r²SCAN+D4 gives a neutral cadmium vacancy (V_Cd) (site 1 of 2) in Cd2Zn5S7 (R3m) (cell size N_atoms = 42) (remark: doubtful: the moment doesn't fit the electron count, so bands are partly filled on this k-mesh) a net magnetic moment of the simulation cell (spin only) of 0.750 μ_B and a highest spin magnetic moment among all atomic sites of 0.111 μ_B.

mBJ gives a neutral K interstitial in KH (Fm-3m) (32-atom cell) a net magnetic moment of the simulation cell (spin only) of 1 μ_B and a highest spin magnetic moment among all atomic sites of 0.028 μ_B.